According to HISS, InIr3V2 (No. 123) (remark: doubtful: the cells may be in different spin or electronic states, so their differences needn't come from the stated change) has a volume of 14.6 Å³/atom.
According to WC, KTl2AlF6 (Fm-3m) has a formation energy of -2.67 eV/atom.